Simulation summary

YAs contact to AlSb(110)
functional: DFT-r2SCAN
interface energy E_int: 0.758 J m⁻²

cubic LaAlO3(110) with a hexagonal LaGa2(0001) overlayer
functional: r2SCAN+rVV10
remark: this method failed a lab check: work of separation
W_sep: 1.53 J m⁻²

R3m GeTe(11-20) on Fm-3m PbSe(100), fit 3
functional: r2SCAN+rVV10
W_sep: 0.460 J m⁻²
minimum interfacial distance: 2.58 angstrom
interface dipole (ID): 0.474 eV

cubic Au(110) on a tetragonal MgSiAs2(101) substrate
functional: r2SCAN+rVV10 with HSE06 band edges
remark: this method failed a lab check: a barrier's change between two metals on one substrate
n-type barrier height: 1.07 eV
p-type barrier height: 0.685 eV

cubic YN(100)/orthorhombic MgGeN2(100) heterostructure
functional: r2SCAN+rVV10 with HSE06 band edges
valence band lineup (film measured from the substrate): 1.66 eV
conduction band lineup (film measured from the substrate): -1.44 eV

PtS2/HfSeS heterobilayer
functional: r2SCAN+rVV10 with HSE06 band edges
conduction band lineup (top layer measured from the bottom layer): 0.454 eV

Fm-3m HfN(100) on Pmn21 AgCd2GaS4(100)
functional: r2SCAN+rVV10 with HSE06 band edges
remark: this method failed a lab check: a barrier's change between two metals on one substrate
n-type barrier height: 0.128 eV
p-type barrier height: 2.10 eV

Zn0.9375Cd0.0625Se/Zn0.375Cd0.625S on GaAs(110)
functional: HSE06 + spin-orbit coupling
conduction band lineup (second layer measured from the first layer): -0.393 eV
valence band lineup (first layer measured from the second layer): 0.601 eV
calculated band gap E_g of the first layer: 2.23 eV
calculated band gap E_g of the second layer: 2.44 eV

cubic CaS(100)/InSe(0001) [P6_3/mmc] heterostructure
functional: r2SCAN+rVV10 with HSE06 band edges
valence band lineup (film measured from the substrate): 0.0652 eV
conduction band lineup (film measured from the substrate): 2.34 eV

In(101) on top of YF3(010)
functional: r2SCAN+rVV10 with HSE06 band edges
n-type barrier height: 3.52 eV

ML PdS2 contacted by Os(0001)
functional: r2SCAN+rVV10
remark: the sheet didn't stay whole
work per unit area to rigidly separate the interface: 2.07 J m⁻²
interfacial spacing: 2.24 angstrom
work function Φ of the contact: 5.47 eV
shift of the vacuum level caused by the 2D overlayer: -0.501 eV

tetragonal SrZnF4(101)/trigonal MgAl2C2(10-11) heterostructure
functional: r2SCAN+rVV10 with HSE06 band edges
valence band lineup (film measured from the substrate): -5.33 eV
conduction band lineup (film measured from the substrate): -0.198 eV

Ir(111) on top of Li2CO3(001)
functional: r2SCAN+rVV10
remark: this method failed a lab check: a work of adhesion's change between two substrates
W_sep: 0.480 J m⁻²
effective work of adhesion min(W_sep, 2γ_metal): 0.476 J m⁻²
equilibrium wetting angle θ_eq: 147 degrees

Mo0.75W0.25Se2/PtTeS heterobilayer
functional: r2SCAN+rVV10
binding energy E_b: 16.5 meV/Å^2
interlayer spacing: 3.35 angstrom
interfacial dipole shift: -0.226 eV

cubic Ge(111) with an orthorhombic IrGe(101) overlayer
functional: r2SCAN+rVV10
minimum interfacial distance: 2.45 angstrom
interface dipole (ID): 0.200 eV

Fm-3m TaC(100) on R-3m NaHoS2(10-11)
functional: r2SCAN+rVV10
remark: this method failed a lab check: work of separation
W_sep: 0.569 J m⁻²

tetragonal CdZnTe2(100) [zincblende (110)]/cubic GaP(110) heterostructure
functional: r2SCAN+rVV10 with HSE06 band edges
valence band lineup (film measured from the substrate): 0.145 eV
conduction band lineup (film measured from the substrate): -0.538 eV

P63/mmc Cr2AlC(0001) on Fm-3m ZrO2(111)
functional: r2SCAN+rVV10
minimum interfacial distance: 1.99 angstrom
interface dipole (ID): 0.746 eV

orthorhombic DyCl3(001)/cubic GaAs(100) heterostructure
functional: r2SCAN+rVV10 with HSE06 band edges
remark: 4f levels left out
valence band lineup (film measured from the substrate): -4.21 eV
conduction band lineup (film measured from the substrate): -0.734 eV

hexagonal MoTe2(0001) with a cubic PtAs2(100) overlayer
functional: r2SCAN+rVV10
W_sep: 0.380 J m⁻²
minimum interfacial distance: 3.03 angstrom
interface dipole (ID): 0.514 eV

cubic Cu3TaSe4(110) with a cubic InSb(110) overlayer
functional: r2SCAN+rVV10
W_sep: 0.579 J m⁻²
minimum interfacial distance: 2.46 angstrom
interface dipole (ID): 0.150 eV

monoclinic As2Au (C2/c)
functional: DFT-r2SCAN
r²SCAN work of adhesion W_ad with MgO(001): 0.21 J m⁻²
interfacial energy γ with the (001) surface of MgO calculated using the r2SCAN functional: 1.28 J m⁻²
r2SCAN adhesion-to-cohesion ratio on the (001) surface of MgO: 0.27

Pm-3m LaAlO3(110) on Pnma YCrO3(100)
functional: r2SCAN+rVV10 with HSE06 band edges
valence band lineup (film measured from the substrate): -0.704 eV
conduction band lineup (film measured from the substrate): -0.268 eV

orthorhombic GeS(001) with a monoclinic Y2MoO6(100) overlayer
functional: r2SCAN+rVV10
W_sep: 0.365 J m⁻²
minimum interfacial distance: 2.06 angstrom
interface dipole (ID): -0.404 eV